{"compound": "Ti4CoNi3", "space_group": "Amm2", "method": "DFT (PBEsol)", "remark": "doubtful: the cell and its end members may not have kept one structure", "mixing energy relative to TiCo and TiNi in the Cmcm structure [meV per atom]": 10.80}
{"compound": "Ti₂CoNi", "space_group": "Amm2, orthorhombic", "method": "r2SCAN meta-GGA", "remark": "doubtful: the cell and its end members may not have kept one structure", "mixing energy relative to TiCo and TiNi in the Cmcm structure [meV per atom]": 15.96}